Calculated properties

At the DFT (r2SCAN) level, Ni occupying a Si site at the coincidence-site-lattice Σ5 (210)[001] symmetric tilt boundary in fluorite NiSi2 (Si site at 1.9 Å from the GB plane, 1 antisite/1.30 nm²) (remark: not checked against measurements) shows a segregation energy relative to a substitutional site in bulk NiSi2 (negative = favorable segregation) of 0.21 eV.
According to DFT (PBEsol), C substituting for Si at the coincidence interface of Si-terminated NiSi2(111) with Ti-terminated TiN(111) (1 solute per 0.88 nm², 7:12 surface unit cell match, twist angle 10.9°, TiN strain -2.8% and -2.8%) (remark: not checked against measurements; an idealized interface, with no sites tried inside the TiN) has a min E_seg vs. substitutional solute in bulk NiSi2 (E_seg < 0: segregation favored) of -2.21 eV.